monoclinic Au7BiCr [C2/m, #12] by r²SCAN -> formation energy per atom -0.03 eV atom⁻¹
monoclinic AsBi3Cr [P21, #4] by r²SCAN+rVV10 -> mean atomic volume 28.1 Å³ per atom
Ba2CuO2(BO3) [P21/m], no spin by r²SCAN -> ρ 4.92 g/cm^3, cohesive energy 5.53 eV atom⁻¹
tetragonal NiPt2Zn [P4/mmm, #123] by r²SCAN -> formation energy per atom -0.36 eV atom⁻¹
tetragonal FeIrV2 [P4/nmm, #129] by r²SCAN -> mean atomic volume 13.1 Å³ per atom
LaF3 [P-3m1] by r²SCAN -> formation energy per atom -4.41 eV atom⁻¹ [lab value: LaF3 (P-3c1): formation enthalpy = -421 kcal/mol (298 K)]
Co3NiSn2 [P-3] by r²SCAN -> ρ 8.47 g/cm^3, energy relative to competing phases 45 meV atom⁻¹, cohesive energy 4.25 eV atom⁻¹, electronic DOS g(EF) 0.53 per eV per atom
tetragonal CFeLu [P42/mmc, #131] by GGA-PBEsol -> largest local moment 1.08 μ_B, saturation magnetisation μ_0M_s 0.00 T, magnitude of the spin polarization at the Fermi level 0.00 %, energy of the lowest non-ferromagnetic order relative to the ferromagnetic state -12 meV per magnetic atom
trigonal BiO6RhRu [P312, #149] by r²SCAN -> mean atomic volume 12.5 Å³ per atom
tetragonal AgBiF4 [I41/amd, #141] by r²SCAN -> rigidity modulus 23 GPa, Young modulus 63 GPa
cubic CuInTh2 [Fm-3m, #225] by r²SCAN -> ρ 10.13 g/cm^3, cohesive energy 4.63 eV atom⁻¹, electronic DOS g(EF) 0.524 per eV per atom
monoclinic Se9Si4 [P21, #4] by r²SCAN+rVV10 -> mean atomic volume 27.9 Å³ per atom
rhombohedral Cu5Ir3 [R-3m, #166] by r²SCAN (remark: the magnetic order is undecided) -> largest local moment 0.32 μ_B, saturation magnetisation μ_0M_s 0.00 T, magnitude of the spin polarization at the Fermi level 0.00 %, energy of the lowest non-ferromagnetic order relative to the ferromagnetic state -1.5 meV per magnetic atom
NiGeRuO5 [P-1] by r²SCAN+U (remark: the magnetic order is undecided) -> net magnetization 0.25 μ_B/atom
monoclinic CdI2O [C2/c, #15] by r²SCAN+rVV10 -> ρ 5.25 g/cm^3, energy relative to competing phases 50 meV atom⁻¹, cohesive energy 2.41 eV atom⁻¹
SrNbVO6 [Pna21] by r²SCAN -> formation energy per atom -2.98 eV atom⁻¹